DFT results

Ba2 Ge12 O27 Sr1 [No. 5]; DFT-HSE06; theoretical E_g^dir: 5.20 eV; theoretical fundamental gap including spin–orbit effects: 5.20 eV
Sr3Co2WO9 [C2/m]; DFT-HSE06; theoretical E_g^dir: 2.58 eV; theoretical fundamental gap including spin–orbit effects: 2.27 eV